First-principles data

Within DD-PBE0 on HSE06 geometries, Cd_Ge in diamond-cubic germanium (at the measured lattice, charge -1, spin 1/2, about Cs symmetry, nucleus: Ge with 4 Ge at 2.45 Å, 3.93 Å from the atom with the most spin, mean of 2 alike) (remark: probably depends on the cell's size; sensitive to the k-mesh; the isotropic part lacks core polarization) is found to have an isotropic ⁷³Ge hyperfine coupling a of -3.42 MHz and an axial ⁷³Ge hyperfine coupling b (A∥ = a + 2b) of -1.88 MHz.
Within DD-PBE0 on HSE06 geometries, Mo_Ge in rutile germania in P4₂/mnm (charge +1, spin 1/2, about D2h symmetry, nucleus: Ge with 6 O at 1.87 to 1.94 Å, 3.47 Å from the atom with the most spin, mean of 4 alike) (remark: the isotropic part lacks core polarization) is found to have an isotropic ⁷³Ge hyperfine coupling a of -8.22 MHz and an axial ⁷³Ge hyperfine coupling b (A∥ = a + 2b) of -0.39 MHz.